{"formula": "amorphous SiO2 terminated by -OSi(CH₃)₃ at 2.1 nm⁻² and -OH at 2.1 nm⁻²", "case": "etch step (*O)3Si(OH) + HF(g) + HF(g) → (*O)3SiF + HF(g) + H2O(g) (HF replacing OH, with a second HF as the proton's relay), at the Si that starts bonded to O at 1.60, O at 1.61, O at 1.62 and O at 1.65 Å, whose 1.62 Å bond breaks, 1.45 nm² cell", "xc": "HSE06-D3(BJ)//r2SCAN+rVV10", "remark": "one patch of a glass that a learned potential made; one site of one small amorphous model", "calculated gap of the thin slab with its surface states (before the step) [eV]": 6.50, "highest occupied level of the slab (before the step, relative to vacuum) [eV]": -7.68, "lowest unoccupied level of the slab (before the step, relative to vacuum) [eV]": -1.18, "calculated gap of the thin slab with its surface states (after the step, with any gaseous product gone) [eV]": 6.44, "highest occupied level of the slab (after the step, with any gaseous product gone, relative to vacuum) [eV]": -7.52, "lowest unoccupied level of the slab (after the step, with any gaseous product gone, relative to vacuum) [eV]": -1.08}